Ti7Fe4Co2 (C2/m) / PBEsol+DMFT / largest lasting magnetic moment of any d shell in the paramagnetic regime 0.465 Bohr magnetons / largest instantaneous d-electron local moment 1.827 Bohr magnetons / quasiparticle mass enhancement 1/Z 1.415
scandium cobalt tin germanide (Sc2CoSnGe) (C2/m) / PBEsol+DMFT / largest lasting magnetic moment of any d shell in the paramagnetic regime 0.126 Bohr magnetons / largest instantaneous d-electron local moment 1.395 Bohr magnetons / quasiparticle mass enhancement 1/Z 1.140
Mn-Fe-Pt-Ni compound MnFePt2Ni4 (Pmm2), +0.8% equibiaxial strain in (001) / PBEsol+DMFT / largest lasting magnetic moment of any d shell in the paramagnetic regime 3.618 Bohr magnetons / largest instantaneous d-electron local moment 3.769 Bohr magnetons
TiCoIrAl (P4222), on the lattice of TiCoNiAl / PBEsol+DMFT / largest lasting magnetic moment of any d shell in the paramagnetic regime 0.464 Bohr magnetons / largest instantaneous d-electron local moment 1.570 Bohr magnetons / quasiparticle mass enhancement 1/Z 1.624